Simulation summary

YRh2Si2 in I4/mmm, r2SCAN structure
functional: r2SCAN with spin–orbit coupling + Boltzmann transport with a constant mean free path
remark: the same calculation in r2SCAN missed its lab check
weak-field ordinary Hall coefficient at 295 K with the magnetic field along the a axis: 4.43 ×10⁻¹⁰ m³/C
ordinary Hall resistivity per unit field ρ_H/B at 295 K for weak B along c (negative for electron-like conduction): 2.48 ×10⁻¹⁰ m³/C
orientationally averaged weak-field ordinary Hall coefficient at 295 K: 3.78 ×10⁻¹⁰ m³/C

beta-silicon nitride, Ge(Si), charge -1, spin 1/2, about Cs symmetry, nucleus: N with 2 Si at 1.70 Å and 1 Ge at 1.88 Å, 1.88 Å from the atom with the most spin
functional: r2SCAN on HSE06 geometries
remark: this charge is never the stable one; in a test radical the isotropic part was over 25% off the all-electron value
¹⁴N isotropic hyperfine coupling constant: 22.8 MHz
¹⁴N dipolar HFCC A_dip (A∥ = A_iso + 2A_dip): 1.43 MHz

methylated amorphous SiO2 (a model of SiOCH), with 2.8 Si-CH3 and 1.4 OH per nm², tetrakis(dimethylamido)hafnium adsorbed on a full inhibitor layer of (dimethylamino)trimethylsilane (bound by SiMe3(NMe2) + H* → SiC3H9* + C2H7N; 0.7 per nm²), 1.45 nm² cell, gas at 10 Pa
functional: transition-state theory on optB88-vdW//r2SCAN+rVV10
remark: not checked against measurements; one patch of a glass that a learned potential made; the slab may have a lower form; with estimated vibrations
log₁₀ of the equilibrium fractional surface coverage of the undissociated molecule at 250 °C, reactions excluded: -4.9

gas-phase dissociation SeH(NHMe)⁻ (in loosely held pieces) → Se(NHMe) + H⁻
functional: ωB97M-V//ωB97X-D3(BJ)
remark: not checked against measurements
0 K dissociation energy: 2.34 eV

wurtzite-type GaN with calcium substituted on 4.17% and silicon on 4.17% of the cation sites, stress-free, one quasi-random Ga44Ca2Si2N48 cell
functional: r²SCAN
remark: not checked against measurements
open-circuit LA velocity along c, v_L^D: 8.05 km/s

gaseous SiHFClI, name: chlorofluoroiodosilane
functional: ωB97X-D3(BJ)
Hirshfeld atomic charge of Si: 0.38 e
Hirshfeld atomic charge of H: -0.05 e
Hirshfeld atomic charge of F: -0.19 e
Hirshfeld atomic charge of Cl: -0.10 e
Hirshfeld atomic charge of I: -0.04 e

(2×2)-O_hcp/Ru(0001) at θ_O = 0.25, surface Ru atom (bonded to 2 H and 9 Ru, and to Si of the adsorbate; 1.0 Å below the adsorbate-free surface's top heavy atom) beside reacted SiH3Cl (split into ClHSi (on O and Ru) and 2 × H (on Ru)), coverage 0.99 per nm²
functional: r2SCAN+rVV10
remark: other products may be lower
shortest Ru–H bond length: 1.79 Å
d_max(Ru–H): 1.80 Å
minimum Ru–Ru bond length: 2.66 Å
max. Ru-Ru bond distance: 2.77 Å
Ru–Si bond length to the adsorbate: 2.38 Å

dissociation of adsorbed SiI4 into SiI3* and I* on Si-terminated t-MoSi2(112) (tetragonal)
functional: optB88-vdW//rev-vdW-DF2
remark: the same calculation in rev-vdW-DF2 missed its lab check; an adsorbate has partly split; the saddle is mainly another motion than the bond's breaking
activation energy from the adsorbed reactant: 0.61 eV